Calculated properties

HgGe₂Br₆ (#164) by DFT-LDA (remark: doubtful: it includes the strain energy of another functional's geometry) → enthalpy of formation -0.77 eV per atom
Al₂AsBi (#156) by PET-OMat-S (machine-learned potential) → enthalpy of formation -0.12 eV per atom
Ag₂CaSiO₄ (#121) by r²SCAN+rVV10 (remark: doubtful: it includes the strain energy of another functional's geometry) → enthalpy of formation -2.03 eV per atom
ScB₃N₄ (#25) by DFT-LDA (remark: doubtful: it includes the strain energy of another functional's geometry) → enthalpy of formation -0.91 eV per atom
BeGd₂Ge₃ (#69) by PBE+U → enthalpy of formation -0.59 eV per atom
Lu₃FeB₇ (#63) by DFT (PBE) → enthalpy of formation -0.69 eV per atom
W₃GaC (#221) by PW91 (remark: doubtful: it includes the strain energy of another functional's geometry) → enthalpy of formation 0.31 eV per atom
In₂GaAsSb₂ (#156) by DFT (PBEsol) → enthalpy of formation -0.10 eV per atom
Ta₃Ge (#221) by DFT (PBEsol) → enthalpy of formation -0.11 eV per atom
Hf₂GeSiTe₂ (#115) by PET-OMat-S (machine-learned potential) (remark: doubtful: it relaxed to a cell whose proportions differ from the given one's by over 8%) → enthalpy of formation -0.70 eV per atom
L21 MnNi₂Si by SevenNet-l3i5 (machine-learned potential) → enthalpy of formation -0.39 eV per atom
CdCl₂, atomically thin sheet by DFT (PBE) → enthalpy of formation -1.15 eV per atom
Sr₂TiNbO₆ (#123) by DFT (PBEsol) → enthalpy of formation -3.15 eV per atom
Hg₂SSe (#156) by DFT (PBE) (remark: doubtful) → enthalpy of formation -0.15 eV per atom
Fe₃GeS₄O (#187) by DFT (PBE) → enthalpy of formation -0.22 eV per atom
AgBaF₃ (#221) by SevenNet-0 (machine-learned potential) → enthalpy of formation -2.41 eV per atom
NaMgAs (P4/nmm) by PBE+D3(BJ) → enthalpy of formation -0.65 eV per atom
Li₃Al (#139) by DFT (PBE) → enthalpy of formation -0.09 eV per atom
Y₂PCl₂F (#47) by BLYP (remark: doubtful: it includes the strain energy of another functional's geometry) → enthalpy of formation -2.18 eV per atom
K₃SbS₄ (#217) by AM05 (remark: doubtful: it includes the strain energy of another functional's geometry) → enthalpy of formation -0.83 eV per atom
Hf₃NbSe₈ (#12) by DFT (PBE) (remark: doubtful: it includes the strain energy of another functional's geometry) → enthalpy of formation -1.00 eV per atom
CuIn₄ (#12) by PET-OMat-S (machine-learned potential) → enthalpy of formation 0.08 eV per atom
Pb₃C₂Ge (#186) by rev-vdW-DF2 → enthalpy of formation 1.19 eV per atom
TaTiS₃Te (#156) by PBE+D3(BJ) → enthalpy of formation -0.98 eV per atom